Computed values

a-InGaZnO4, In atom (bonded to 5 O; 3.61 Å from the defect) at interstitial H (charge +1; as a hydroxyl; nearest metals Zn at 2.2 Å, In at 2.6 Å, Ga at 2.7 Å, In at 2.8 Å and Ga at 2.9 Å) by DFT (r2SCAN) (remark: not checked against measurements; a learned potential made the glass; without the cell's charged background, about 0.2 eV higher per unit of positive charge; with the core hole its sign may differ) → initial-state In 1s binding energy relative to the average for indium in the defect-free film 0.28 eV, initial-state In 1s core-level binding energy shift relative to the same atom in the defect-free structure -0.11 eV